crystal & space group & functional & remark & elastic constant C11 [GPa] & elastic constant C12 [GPa] & elastic constant C13 [GPa] & elastic constant C33 [GPa] & elastic constant C44 [GPa] & Γ-point frequency of the computational cell's topmost phonon branch [cm^-1] \\
\hline
La2SbF2Br & P4mm, #99 & SevenNet-0 (machine-learned potential) & doubtful: it relaxed to a cell whose proportions differ from the given one's by over 8% & 95.06 & 39.05 & 54.80 & 92.32 & 0.09 & 268.7 \\